Computed values

formula, case, functional, remark, result
[Hf(OH)6]²⁻(aq) + H2O2(aq) ⇌ [Hf(O2)(OH)4(H2O)]²⁻(aq) + H2O, "ligand, in any protonation state: peroxide", LC-ωPBE-D3(BJ)/SMD//B3LYP-D4 with no outer waters, "not checked against measurements, and ωB97M-V/SMD's mean absolute error on binding constants is 8.1 log units", base-10 logarithm of the equilibrium constant at 25 °C 2.0
the aqueous equilibrium [Hf(HO2)(OH)3(H2O)2] + H2O2 ⇌ [Hf(HO2)2(OH)2(H2O)2] + H2O, "ligand, in any protonation state: peroxide", DLPNO-CCSD(T)/CBS//B3LYP-D4 plus ωB97M-V/SMD solvation with no outer waters, "not checked against measurements, and ωB97M-V/SMD's mean absolute error on binding constants is 8.1 log units", base-10 logarithm of the equilibrium constant at 25 °C -0.9
reaction [Zr(OH)2(H2O)6]²⁺ + C5H8O2 ⇌ [Zr(C5H7O2)(OH)(H2O)4]²⁺ + 3 H2O in aqueous solution, "ligand, in any protonation state: acetylacetonate", PBE0-D3(BJ)/SMD//B3LYP-D4 with 12 explicit outer waters, "not checked against measurements, and ωB97M-V/SMD's mean absolute error on binding constants is 1.8 log units", base-10 logarithm of the equilibrium constant at 25 °C 10.7
the aqueous equilibrium [MoOF4(OH)]⁻ + HF ⇌ [MoOF5]⁻ + H2O, -, LC-ωPBE-D3(BJ)/SMD//B3LYP-D4 with no outer waters, "not checked against measurements, and ωB97M-V/SMD's mean absolute error on binding constants is 8.1 log units", base-10 logarithm of the equilibrium constant at 25 °C 3.1
ligand substitution in aqueous medium ([TaO(OH)3(H2O)2] + C6H8O7 ⇄ [Ta(C6H6O7)(OH)3(H2O)] + 2 H2O), "ligand, in any protonation state: citrate", ωB97M-V/SMD//B3LYP-D4 with 12 explicit outer waters, "not checked against measurements, and ωB97M-V/SMD's mean absolute error on binding constants is 1.8 log units", base-10 logarithm of the equilibrium constant at 25 °C 5.6; Δ_rG⦵(25 °C) -31.8 kJ mol⁻¹
ligand exchange between [AsO2(OH)2]⁻ and H4SiO4 yielding [AsO2(H3SiO4)(OH)]⁻ and H2O in aqueous solution, "ligand, in any protonation state: silicate", ωB97M-V/SMD//B3LYP-D4 with 12 explicit outer waters plus a DLPNO-CCSD(T) correction found without them, "not checked against measurements, and ωB97M-V/SMD's mean absolute error on binding constants is 1.8 log units", base-10 logarithm of the equilibrium constant at 25 °C -2.1
substitution step from [WO(O2)2(H2O)2] + H2O2 to [WO(HO2)(H2O2)(O2)(OH)] + H2O in water, "ligand, in any protonation state: peroxide", LC-ωPBE-D3(BJ)/SMD//B3LYP-D4 with no outer waters, "not checked against measurements, and ωB97M-V/SMD's mean absolute error on binding constants is 8.1 log units", base-10 logarithm of the equilibrium constant at 25 °C -5.8
formation of [MoO3F(OH)]²⁻ from [MoO4]²⁻ and HF in aqueous solution, -, LC-ωPBE-D3(BJ)/SMD//B3LYP-D4 with no outer waters, "not checked against measurements, and ωB97M-V/SMD's mean absolute error on binding constants is 8.1 log units", base-10 logarithm of the equilibrium constant at 25 °C 1.8
aqueous equilibrium [SbCl(OH)2] + Cl⁻ + H⁺ ⇌ [SbCl2(OH)(H2O)], -, LC-ωPBE-D3(BJ)/SMD//B3LYP-D4 with no outer waters and a literature proton hydration energy, "not checked against measurements, and ωB97M-V/SMD's mean absolute error on binding constants is 8.1 log units", base-10 logarithm of the equilibrium constant at 25 °C 7.2
aqueous equilibrium [Ge(OH)5]⁻ + C6H8O7 ⇌ [Ge(C6H5O7)(OH)2(H2O)]⁻ + 2 H2O, "ligand, in any protonation state: citrate", ωB97M-V/SMD//B3LYP-D4 with 12 explicit outer waters, "not checked against measurements, and ωB97M-V/SMD's mean absolute error on binding constants is 1.8 log units", base-10 logarithm of the equilibrium constant at 25 °C 12.0; Δ_rG⦵(25 °C) -68.2 kJ mol⁻¹
[WO4]²⁻(aq) + C6H8O7(aq) ⇌ [WO2(C6H5O7)(OH)]²⁻(aq) + H2O, "ligand, in any protonation state: citrate", ωB97M-V/SMD//B3LYP-D4 with no outer waters, "not checked against measurements, and ωB97M-V/SMD's mean absolute error on binding constants is 8.1 log units", base-10 logarithm of the equilibrium constant at 25 °C 18.0; Δ_rG⦵(25 °C) -102.7 kJ mol⁻¹
the aqueous equilibrium [MoO4]²⁻ + C3H6O3 ⇌ [MoO3(C3H4O3)]²⁻ + H2O, "ligand, in any protonation state: L-lactate", ωB97M-V/SMD//B3LYP-D4 with 12 explicit outer waters, "not checked against measurements, and ωB97M-V/SMD's mean absolute error on binding constants is 1.8 log units", base-10 logarithm of the equilibrium constant at 25 °C 4.4; Δ_rG⦵(25 °C) -25.0 kJ mol⁻¹
aqueous equilibrium [B(OH)4]⁻ + H3PO4 ⇌ [B(HPO4)(OH)2]⁻ + 2 H2O, "ligand, in any protonation state: phosphate", DLPNO-CCSD(T)/CBS//B3LYP-D4 plus ωB97M-V/SMD solvation with no outer waters, "not checked against measurements, and ωB97M-V/SMD's mean absolute error on binding constants is 8.1 log units", base-10 logarithm of the equilibrium constant at 25 °C 13.1
the aqueous equilibrium [Hf(OH)2(H2O)6]²⁺ + C2H2O4 ⇌ [Hf(C2O4)(H2O)6]²⁺ + 2 H2O, "ligand, in any protonation state: oxalate", ωB97M-V/SMD//B3LYP-D4 with 12 explicit outer waters, "not checked against measurements, and ωB97M-V/SMD's mean absolute error on binding constants is 1.8 log units", base-10 logarithm of the equilibrium constant at 25 °C 12.9; Δ_rG⦵(25 °C) -73.9 kJ mol⁻¹
substitution step from [WOF3(OH)(H2O)] + HF to [WOF4(H2O)] + H2O in water, -, r²SCAN-D4/SMD//B3LYP-D4 with 12 explicit outer waters, "not checked against measurements, and ωB97M-V/SMD's mean absolute error on binding constants is 1.8 log units", base-10 logarithm of the equilibrium constant at 25 °C -6.7
the aqueous equilibrium [TiO(H2O)5]²⁺ + C3H4O4 ⇌ [TiO(C3H4O4)(H2O)4]²⁺ + H2O, "ligand, in any protonation state: malonate", LC-ωPBE-D3(BJ)/SMD//B3LYP-D4 with no outer waters, "not checked against measurements, and ωB97M-V/SMD's mean absolute error on binding constants is 8.1 log units", base-10 logarithm of the equilibrium constant at 25 °C -2.2
the aqueous equilibrium [TiO(H2O)5]²⁺ + HF ⇌ [TiF(OH)(H2O)4]²⁺ + H2O, -, r²SCAN-D4/SMD//B3LYP-D4 with no outer waters, "not checked against measurements, and ωB97M-V/SMD's mean absolute error on binding constants is 8.1 log units", base-10 logarithm of the equilibrium constant at 25 °C 6.2
substitution step from [NbOF3(H2O)2] + HF to [NbF4(OH)(H2O)] + H2O in water, -, r²SCAN-D4/SMD//B3LYP-D4 with no outer waters, "not checked against measurements, and ωB97M-V/SMD's mean absolute error on binding constants is 8.1 log units", base-10 logarithm of the equilibrium constant at 25 °C 3.8
formation of [MoO3(C2H3O2)2(H2O)]²⁻ from [MoO3(C2H3O2)(OH)]²⁻ and C2H4O2 in aqueous solution, "ligand, in any protonation state: acetate", r²SCAN-D4/SMD//B3LYP-D4 with 12 explicit outer waters, "not checked against measurements, and ωB97M-V/SMD's mean absolute error on binding constants is 1.8 log units; a species often fell apart among outer waters", base-10 logarithm of the equilibrium constant at 25 °C 2.7
the aqueous equilibrium [GeF4(OH)2]²⁻ + HF ⇌ [GeF5(OH)]²⁻ + H2O, -, ωB97M-V/SMD//B3LYP-D4 with 12 explicit outer waters, "not checked against measurements, and ωB97M-V/SMD's mean absolute error on binding constants is 1.8 log units", base-10 logarithm of the equilibrium constant at 25 °C 6.0; Δ_rG⦵(25 °C) -34.0 kJ mol⁻¹
reaction [Hf(OH)2(H2O)6]²⁺ + H3PO4 ⇌ [Hf(HPO4)(H2O)6]²⁺ + 2 H2O in aqueous solution, "ligand, in any protonation state: phosphate", ωB97M-V/C-PCM//B3LYP-D4 with no outer waters, "not checked against measurements, and ωB97M-V/SMD's mean absolute error on binding constants is 8.1 log units", base-10 logarithm of the equilibrium constant at 25 °C 3.6
[Ge(OH)4](aq) + C3H4O4 ⇌ [Ge(C3H3O4)(OH)3(H2O)](aq), "ligand, in any protonation state: malonate", PBE0-D3(BJ)/SMD//B3LYP-D4 with 12 explicit outer waters, "not checked against measurements, and ωB97M-V/SMD's mean absolute error on binding constants is 1.8 log units", base-10 logarithm of the equilibrium constant at 25 °C -2.2
substitution step from [MoO(OH)3(H2O)] + NH2OH to [MoO(NH2OH)(OH)3] + H2O in water, "ligand, in any protonation state: hydroxylamine", PBE0-D3(BJ)/SMD//B3LYP-D4 with no outer waters, "not checked against measurements, and ωB97M-V/SMD's mean absolute error on binding constants is 8.1 log units", base-10 logarithm of the equilibrium constant at 25 °C 7.1
[Sn(HO2)2(OH)4]²⁻(aq) + H2O2(aq) ⇌ [Sn(HO2)3(OH)3]²⁻(aq) + H2O, "ligand, in any protonation state: peroxide", PBE0-D3(BJ)/SMD//B3LYP-D4 with no outer waters, "not checked against measurements, and ωB97M-V/SMD's mean absolute error on binding constants is 8.1 log units", base-10 logarithm of the equilibrium constant at 25 °C 0.6